Calculations on a defect pair of a Si atom occupying a Hf lattice site and a Sr atom occupying a Hf lattice site in monoclinic hafnium dioxide (q = -2, point group C1) with r2SCAN yield an interatomic distance d_Si–O from the defect Si, averaged over 3 adjacent O atoms of 1.647 Å and a total spin magnetic moment of 0 μ_B.